{"compound": "InNi2Lu2", "space_group": "No. 127", "system": "relaxed using the r2SCAN functional", "method": "r²SCAN", "Fermi velocity averaged over the Fermi surface [×10⁵ m/s]": 4.76}
{"compound": "zinc-blende Si0.5Ge0.5", "space_group": "No. 216", "system": "V_{Si}-B_{Si}, an ordered alloy, charge 0, spin 1/2, about Cs symmetry, nucleus: Si with 4 Ge at 2.39 to 2.44 Å, 5.91 Å from the atom with the most spin, mean of 2 alike", "method": "HSE", "remark": "the isotropic part lacks core polarization", "²⁹Si A-tensor principal component of least magnitude [MHz]": -11.6, "²⁹Si principal hyperfine coupling constant (intermediate in magnitude) [MHz]": -12.1, "²⁹Si principal hyperfine coupling constant of largest magnitude [MHz]": -24.6}
{"compound": "amorphous multicomponent oxide with In, Ga and Zn cations in a mole ratio of 1:1:4", "system": "O atom (bonded to 1 In and 2 Zn; to 1 In and 3 Zn without the defect; 2.42 Å from the defect) at interstitial H (charge -1; as a hydroxyl; nearest metals Zn at 2.4 Å, Zn at 2.6 Å, Zn at 2.6 Å, Ga at 2.7 Å and In at 2.7 Å)", "method": "HSE06 on r²SCAN geometries", "remark": "such values missed their lab check; a learned potential made the glass; the structure isn't a minimum in HSE06; it may ionize in a larger cell; metals trap two of the electrons, and in HSE06 such forms are almost never as stable as charge +1", "¹⁷O quadrupole coupling C_Q (eQV_zz/h) [MHz]": -3.64}
{"compound": "ruthenium (Ru)", "space_group": "No. 194", "system": "Pd on Ru's site at the prismatic ⟨a⟩ edge dislocation, b = 1/3⟨11-20⟩, ξ ∥ [0001], gliding on (1-100), periodic images of the defect 8.5 Å apart along the line", "method": "GGA-PBEsol", "nearest-neighbor distance of Pd in the bulk [Å]": 2.66, "q_Löwdin(Pd), bulk [e]": 0.30}
{"compound": "amorphous Ga-Zn-O with Ga:Zn = 1:5", "system": "O atom (bonded to 4 Zn; 2.84 Å from the defect) at interstitial H (charge +1; as a hydroxyl; nearest metals Zn at 2.3 Å, Zn at 2.4 Å, Zn at 2.5 Å, Zn at 2.7 Å and Zn at 3.0 Å)", "method": "r²SCAN", "remark": "such values missed their lab check; a learned potential made the glass", "¹⁷O quadrupole coupling C_Q (eQV_zz/h) [MHz]": -2.45, "quadrupolar asymmetry parameter ηQ": 0.64}
{"compound": "4H-SiC", "space_group": "P63mc", "system": "Al on Si's site, 4H polytype, hexagonal (h) Si site, charge -1, no free-carrier scattering, 1e20 defects/cm³, averaged over directions", "method": "HSE06 (partly with r²SCAN force constants) + T-matrix and Boltzmann transport", "remark": "the same calculation in r2SCAN missed its lab check on dopants that give free carriers; the defect's scattering is probably a little low", "phonon thermal conductivity at room temperature with defect-induced force-constant changes but no mass difference [W/(m K)]": 414}
{"compound": "polar orthorhombic (Pca21) Hf0.5Zr0.5O2 with La on 12.5% of the cation sites and compensating vacancies on 3.12% of the O sites", "system": "(111) film at 0% biaxial strain, one quasi-random Hf14Zr14La4O62 cell", "method": "r²SCAN+rVV10", "effective coordination number of La": 7.2, "average bond length lav of La [Å]": 2.432, "effective coordination number of Hf": 6.6, "average bond length lav of Hf [Å]": 2.133, "effective coordination number of Zr": 6.2, "average bond length lav of Zr [Å]": 2.132}
{"compound": "amorphous In-Ga-O with In:Ga = 1:1", "system": "O atom (of a hydroxyl; neighbours In at 2.18 Å (which has 6 O), In at 2.22 Å (6 O), In at 2.38 Å (7 O); H at 0.980 Å; 0.98 Å from the defect) at interstitial H (charge +1; as a hydroxyl; nearest metals In at 2.6 Å, In at 2.7 Å, In at 2.7 Å, In at 3.0 Å and Ga at 3.0 Å), 1 eV line broadening, absolute energy scale set by the measured peak of ZnO", "method": "LAK with a full core hole on r²SCAN geometries", "remark": "not checked against measurements; a learned potential made the glass; includes a lasting rearrangement of the glass", "cross section at the 1st of 2 maxima in the O K-edge NEXAFS spectrum [Mb]": 1.38, "cross section at the 2nd of 2 maxima in the O K-edge NEXAFS [Mb]": 1.00}